Q: What does HSE06-D3(BJ)//r²SCAN+rVV10 give for the etch step (*N)3Si(NH2) + HF(g) + NH3(g) → (*N)2SiF(NH2) + *NH + NH3(g) (HF breaking the Si-N back bond, with NH3 as the proton's relay) on β-Si3N4(10-10) with 4.5 NH2 and 4.5 NH per nm² (1.32 nm² cell)?
A: The calculated gap of the thin slab with its surface states (before the step) is 4.67 eV, the highest occupied level of the slab (before the step, relative to vacuum) is -5.52 eV, the lowest unoccupied level of the slab (before the step, relative to vacuum) is -0.85 eV, the calculated gap of the thin slab with its surface states (after the step, with any gaseous product gone) is 4.84 eV, the highest occupied level of the slab (after the step, with any gaseous product gone, relative to vacuum) is -5.66 eV and the lowest unoccupied level of the slab (after the step, with any gaseous product gone, relative to vacuum) is -0.82 eV.